Simulation summary

B4CoFe2Ni (#25), superlattice period 1 + 1; PBEsol; magnetization M 0.15 μB per atom
Co6FeMn (#25), superlattice period 2 + 2; PBE (remark: doubtful); magnetization M 1.06 μB per atom
CoPdSi2 (#59); LDA; magnetization M 0.07 μB per atom
Br2Fe, atomically thin sheet; r2SCAN+rVV10; magnetization M 1.33 μB per atom
Ta2NbVC4 (P-6m2), 1 + 1 superlattice; PBE; magnetization M 0.11 μB per atom
CoO2, atomically thin sheet; r2SCAN+rVV10; magnetization M 0.33 μB per atom
MnS2, atomically thin sheet, two monolayers stacked with a 180° twist, sulfur above sulfur; PBE+D3(BJ); magnetization M 0.96 μB per atom
FeGaO6Sb2 (#146); r2SCAN (remark: not the ground state); magnetization M 0.50 μB per atom
FeMgO8S2 (#12), superlattice period 1 + 1; TPSS; magnetization M 0.33 μB per atom
Bi2MnTe4, atomically thin sheet, bilayer, 0° twist, Te atop Te; r2SCAN+rVV10; magnetization M 0.71 μB per atom
Bi2FeRuO6 (R3), 2 + 2 superlattice; PBEsol (remark: doubtful); magnetization M 0.40 μB per atom
CuFe2NiPt4 (#123), superlattice period 1 + 1; PBEsol (remark: not the ground state); magnetization M 1.09 μB per atom